DFT results

* orthorhombic Ti₂NbMoN₂ [Imm2, no. 44]: TM near-Fermi-level density of states (DOS, window half-width ≈ 0.2 eV) 0.880 states/eV per atom
* SrRuTeO6 [P312], -2.4% uniaxial strain along [0001], other dimensions held: PBEsol largest single-site spin moment (m_max) 1.227 μB, strain energy 2.760 meV per atom, uniaxial stress (+ tensile, − compressive) -2.646 GPa